First-principles data

compound  space group  functional  formation energy [eV/atom]
Heusler LiPd2Ge  Fm-3m  HSE06+D3  -0.80
orthorhombic LiGaSe2  -  DFT (PBEsol)  -0.88